First-principles data

* V2AlC MAX phase (P63/mmc): r2SCAN 300 K resistivity of 8-nm-wide square nanowires from r2SCAN, corrected for spin-orbit interaction where applicable 22.0 μΩ-cm, Drude relaxation time at 300 K (r2SCAN, with any spin-orbit correction) 15.6 fs, r2SCAN Ziman electron-phonon resistivity at 77 K, SOC-corrected where applicable 1.08 μΩ-cm, plasma frequency (r2SCAN, with any SOC correction) 4.11 eV, r2SCAN phonon-limited temperature coefficient of resistivity α at 300 K with any correction for spin-orbit coupling 0.458 % per K, resistivity anisotropy ρ_max/ρ_min 4.44
* Ti2GeC MAX phase (P63/mmc): r2SCAN 300 K resistivity of 8-nm-wide square nanowires from r2SCAN, corrected for spin-orbit interaction where applicable 27.7 μΩ-cm, Drude relaxation time at 300 K (r2SCAN, with any spin-orbit correction) 12.1 fs, r2SCAN Ziman electron-phonon resistivity at 77 K, SOC-corrected where applicable 2.33 μΩ-cm, plasma frequency (r2SCAN, with any SOC correction) 4.69 eV, r2SCAN phonon-limited temperature coefficient of resistivity α at 300 K with any correction for spin-orbit coupling 0.402 % per K, resistivity anisotropy ρ_max/ρ_min 1.37
* Zr3CuC (Cmcm): r2SCAN 300 K resistivity of 8-nm-wide square nanowires from r2SCAN, corrected for spin-orbit interaction where applicable 54.9 μΩ-cm, electron mean free time in the Drude model at 300 K 13.93 fs, r2SCAN Ziman electron-phonon resistivity at 77 K, SOC-corrected where applicable 6.27 μΩ-cm, ħω_p (r²SCAN) 2.85 eV, r2SCAN phonon-limited temperature coefficient of resistivity α at 300 K with any correction for spin-orbit coupling 0.378 % per K, resistivity anisotropy ρ_max/ρ_min (r2SCAN, with any spin-orbit correction) 1.25
* tetragonal La4GeSe3 (I4/mmm): r2SCAN 300 K resistivity of 8-nm-wide square nanowires from r2SCAN, corrected for spin-orbit interaction where applicable 44.0 μΩ-cm, Drude relaxation time at 300 K (r2SCAN, with any spin-orbit correction) 13.6 fs, r2SCAN Ziman electron-phonon resistivity at 77 K, SOC-corrected where applicable 4.50 μΩ-cm, plasma frequency (r2SCAN, with any SOC correction) 3.76 eV, r2SCAN phonon-limited temperature coefficient of resistivity α at 300 K with any correction for spin-orbit coupling 0.352 % per K, resistivity anisotropy ρ_max/ρ_min 1.22
* cubic intermetallic SmCu4Ag (F-43m): r2SCAN 300 K resistivity of 8-nm-wide square nanowires from r2SCAN, corrected for spin-orbit interaction where applicable 49.6 μΩ-cm, Drude relaxation time at 300 K (r2SCAN, with any spin-orbit correction) 16.4 fs, r2SCAN Ziman electron-phonon resistivity at 77 K, SOC-corrected where applicable 5.08 μΩ-cm, plasma frequency (r2SCAN, with any SOC correction) 3.20 eV, temperature coefficient of the phonon-limited resistivity at 300 K 0.354 % per K, resistivity anisotropy ρ_max/ρ_min (r2SCAN, with any spin-orbit correction) 1.00
* alpha-V3S: r2SCAN 300 K resistivity of 8-nm-wide square nanowires from r2SCAN, corrected for spin-orbit interaction where applicable 140.1 μΩ-cm, Drude relaxation time at 300 K (r2SCAN, with any spin-orbit correction) 6.9 fs, r2SCAN Ziman electron-phonon resistivity at 77 K, SOC-corrected where applicable 19.51 μΩ-cm, plasma frequency (r2SCAN, with any SOC correction) 1.95 eV, r2SCAN phonon-limited temperature coefficient of resistivity α at 300 K with any correction for spin-orbit coupling 0.392 % per K, resistivity anisotropy ρ_max/ρ_min 1.91
* orthorhombic zirconium indium nitride Zr3InN (Cmcm), spin-orbit: if heavy: r2SCAN 300 K resistivity of 8-nm-wide square nanowires from r2SCAN, corrected for spin-orbit interaction where applicable 24.1 μΩ-cm
* hexagonal V2SiC (P63/mmc): r2SCAN 300 K resistivity of 8-nm-wide square nanowires from r2SCAN, corrected for spin-orbit interaction where applicable 41.7 μΩ-cm, Drude relaxation time at 300 K (r2SCAN, with any spin-orbit correction) 18.3 fs, r2SCAN Ziman electron-phonon resistivity at 77 K, SOC-corrected where applicable 1.51 μΩ-cm, plasma frequency (r2SCAN, with any SOC correction) 3.47 eV, temperature coefficient of the phonon-limited resistivity at 300 K 0.466 % per K, resistivity anisotropy ρ_max/ρ_min (r2SCAN, with any spin-orbit correction) 1.10
* rhombohedral palladium selenide Pd3Se8 (R-3): r2SCAN 300 K resistivity of 8-nm-wide square nanowires from r2SCAN, corrected for spin-orbit interaction where applicable 123.4 μΩ-cm, electron mean free time in the Drude model at 300 K 6.12 fs, r2SCAN Ziman electron-phonon resistivity at 77 K, SOC-corrected where applicable 18.32 μΩ-cm, ħω_p (r²SCAN) 2.86 eV, r2SCAN phonon-limited temperature coefficient of resistivity α at 300 K with any correction for spin-orbit coupling 0.352 % per K, resistivity anisotropy ρ_max/ρ_min (r2SCAN, with any spin-orbit correction) 1.11
* orthorhombic lanthanum nickel phosphide La2NiP (Cmcm): r2SCAN 300 K resistivity of 8-nm-wide square nanowires from r2SCAN, corrected for spin-orbit interaction where applicable 56.9 μΩ-cm, Drude relaxation time at 300 K (r2SCAN, with any spin-orbit correction) 10.1 fs, r2SCAN Ziman electron-phonon resistivity at 77 K, SOC-corrected where applicable 14.60 μΩ-cm, plasma frequency (r2SCAN, with any SOC correction) 2.61 eV, r2SCAN phonon-limited temperature coefficient of resistivity α at 300 K with any correction for spin-orbit coupling 0.347 % per K, resistivity anisotropy ρ_max/ρ_min (r2SCAN, with any spin-orbit correction) 13.37
* trigonal palladium indium selenide Pd2InSe3 (P-3m1): r2SCAN 300 K resistivity of 8-nm-wide square nanowires from r2SCAN, corrected for spin-orbit interaction where applicable 82.4 μΩ-cm, Drude relaxation time at 300 K (r2SCAN, with any spin-orbit correction) 8.6 fs, r2SCAN Ziman electron-phonon resistivity at 77 K, SOC-corrected where applicable 12.06 μΩ-cm, plasma frequency (r2SCAN, with any SOC correction) 3.04 eV, r2SCAN phonon-limited temperature coefficient of resistivity α at 300 K with any correction for spin-orbit coupling 0.349 % per K, resistivity anisotropy ρ_max/ρ_min (r2SCAN, with any spin-orbit correction) 1.46
* orthorhombic intermetallic TiRh2 (Pnma): r2SCAN 300 K resistivity of 8-nm-wide square nanowires from r2SCAN, corrected for spin-orbit interaction where applicable 91.5 μΩ-cm, Drude relaxation time at 300 K (r2SCAN, with any spin-orbit correction) 14.9 fs, r2SCAN Ziman electron-phonon resistivity at 77 K, SOC-corrected where applicable 10.85 μΩ-cm, plasma frequency (r2SCAN, with any SOC correction) 2.18 eV, r2SCAN phonon-limited temperature coefficient of resistivity α at 300 K with any correction for spin-orbit coupling 0.362 % per K, resistivity anisotropy ρ_max/ρ_min 1.33